First-principles data

Calculations on Ti₅Mn₃ [P4/mmm, #123] with r²SCAN yield an unscreened Drude plasma energy of 3.65 eV, a minimum Drude plasma frequency over polarization directions of 2.44 eV, a position of the lowest plasmon resonance of 9.85 eV, an opaque-surface solar absorptance α_sol of 44 %, a fraction of daylight transmitted by a 10-nm-thick film of 18 % and a spectral extent of optical hyperbolicity of 0.00 eV.
Calculations on MgNi₃Si₂ [P6/mmm, #191] with r²SCAN yield an unscreened Drude plasma energy of 5.46 eV, a minimum Drude plasma frequency over polarization directions of 3.75 eV, a position of the lowest plasmon resonance of 19.11 eV, a plasmonic quality factor −ε1/ε2 at 633 nm of 0.25, an opaque-surface solar absorptance α_sol of 41 % and a fraction of daylight transmitted by a 10-nm-thick film of 28 %.